- low-density amorphous InGaZnO₄ (4.75 g/cm³), O atom (bonded to 1 Ga and 2 Zn; 2.68 Å from the defect) at an O vacancy holding one H (charge -1; as H on metal; the missing O was bonded to 3 In; nearest metals In at 1.6 Å, In at 1.9 Å, In at 2.1 Å, Zn at 3.0 Å and Zn at 3.3 Å): r²SCAN (remark: such values missed their lab check; a learned potential made the glass; it may ionize in a larger cell; metals trap two of the electrons, and in HSE06 such forms are almost never as stable as charge +1; the sign means little, as η is near 1) quadrupole coupling C_Q of ¹⁷O 4.62 MHz, field-gradient asymmetry η 0.98